## hafnium zirconate (Pc, no. 7), tungsten-for-hafnium substitution paired with an oxygen self-interstitial, polar orthorhombic phase, Hf and Zr in alternate (001) planes, charge -2, spin 1, about C1 symmetry, nucleus: O with 3 Zr at 2.07 to 2.87 Å, 1 Hf at 2.08 Å and 2 O at 2.29 to 2.37 Å, part of the defect, 3.17 Å from the atom with the most spin
HSE06 results
isotropic ¹⁷O hyperfine coupling a: 0.19 MHz
axial ¹⁷O hyperfine coupling b (A∥ = a + 2b): -0.26 MHz
quadrupole coupling eQVzz/h of ¹⁷O: 1.79 MHz
field-gradient asymmetry η: 0.88
net spin on the atom (in its Voronoi cell): 0.005 electrons
net p spin on the atom (in its PAW sphere): 0.001 electrons

## the reaction BF2* → BF* + F* on Pt(111)
rev-vdW-DF2 results
F-B distance in the transition state (breaking bond): 2.36 Å
magnitude of the transition state's imaginary frequency (rigid slab): 207 cm-1
net Bader charge on the adsorbate in the transition state: -0.01 e
zero-point correction to the forward barrier: -0.06 eV

## amorphous indium gallium oxide with an atomic In:Ga ratio of 1:5, O atom (bonded to 4 Ga; 2.68 Å from the defect) at an O vacancy (charge 0; the missing O was bonded to 1 In and 2 Ga; nearest metals Ga at 1.4 Å, In at 2.0 Å, Ga at 2.7 Å, Ga at 2.9 Å and Ga at 3.3 Å)
HSE06 on r2SCAN geometries results
remark: such values missed their lab check; a learned potential made the glass; the sign means little, as η is near 1
quadrupole coupling C_Q of ¹⁷O: -2.69 MHz

## gaseous Hf(NH2)2(NMe2), name: diamido(dimethylamido)hafnium
G0W0@ωB97X-D3(BJ)//ωB97X-D3(BJ) results
remark: not checked against measurements
binding energy of occupied level 19 (counted from the highest, with levels of like energy grouped): 39.2 eV
binding energy of occupied level 20 (counted from the highest, with levels of like energy grouped): 39.6 eV

## hydroxylated α-Al2O3(0001), with 15.3 bridging OH per nm², band of the skeletal bend at CH bonded to two C and Ru (2 modes per cell) at the reacting site after the step Ru(chd)(CO)3 → Ru(chd)(CO)2* + CO (chd = 1,3-cyclohexadiene), 1.4 nm² cell
r2SCAN+rVV10 results
remark: not checked against measurements; the product may have lower forms
infrared intensity (per cell, field normal to the surface): 12 km/mol

## clean InSb(110), reaction SiH4(g) → SiH3* + H* (dissociative adsorption; SiH3 goes to the Sb atom and H to the In atom) at two bonded surface atoms (bare In and bare Sb), 1.80 nm² cell
HSE06-D3(BJ)//r2SCAN+rVV10 results
remark: not checked against measurements
adsorption energy before reaction (negative if bound): -0.41 eV
reaction energy (from the separated reactants to the product): 0.57 eV
reaction energy (from the separated reactants to the product, at the best site found): -0.37 eV

## amorphous-phase Ga₂O₃, reaction Ga-O + NH3 → Ga-NH2 + H-O of one molecule with one Ga-O bond, one representative bond, d(Ga–O) = 1.84 Å, forming ∠Ga–O–Ga = 114° and 114°, attacked Ga bound to 4 O, leaving O to 3 Ga
r2SCAN+rVV10 results
remark: a learned potential made the glass; other bonds change too; the attacked bond doesn't fully break; includes a lasting rearrangement of the glass
zero-point correction to the transition-state energy (relative to the free gas and the empty glass): 0.02 eV
zero-point correction to the reaction energy (from the free gas and the empty glass): 0.16 eV

## reaction Ir(EtCp)(cod)* + O* → Ir(cyclo[CCH2CH2CHCHCH2CH2CH])(EtCp)* + OH* on Ir(211), cod: 1,5-cyclooctadiene
r2SCAN+rVV10//rev-vdW-DF2 results
remark: this method puts whole depositions too far uphill; an adsorbate's ring lies on the surface, and has nearly left its metal
reaction energy (each species adsorbed separately): -1.41 eV

## the gas-phase protolysis Ni(CH2CHCH2)2 + CH3SH → Ni(CH2CHCH2)(CH3S) + CH3CHCH2
PW6B95-D3(BJ)//ωB97X-D3(BJ) results
remark: the same calculation in ωB97M-V missed its lab check on activation energies
activation enthalpy at 298 K (from separated reactants, singlet path): 31.5 kJ/mol

## SiHI3 adsorbed on Si/Ti-terminated C54-TiSi2(131) (axes a < b < c)
RPBE//rev-vdW-DF2 results
remark: the same calculation in rev-vdW-DF2 missed its lab check; some starts fell apart, so it may be short-lived
adsorption energy (negative if bound): -1.27 eV
formation energy (against HI(g), SiH4(g) and H2(g)): -3.07 eV

## bare bixbyite Y2O3(111), surface O atom (bonded to H and 3 Y; 0.2 Å above the adsorbate-free surface's top heavy atom) beside reacted HCOOH (split into CHO2 (on Y) and H (on O)), coverage 0.52 per nm²
r2SCAN on r2SCAN+rVV10 geometries results
remark: other products may be lower
Bader charge of O (ground state): -1.42 e
Bader charge of O (with the core hole, counting its charge): -0.90 e

## 1st intermediate of Ti-O cleavage by aq. HF₂⁻ (Ti(OH)₃-OTi(OH)₃, cluster model for TiO₂), 6 further explicit waters, etchant at 1 mol/L, a path on which the metal first binds the new group; at this point: with the bond whole and a new group other than water on the metal
B3LYP-D4/C-PCM results
Ti-O distance (bond to the leaving group): 1.885 Å
Ti-F distance (new bond): 1.869 Å
angle between the new bond and the bond to the leaving group: 98 degrees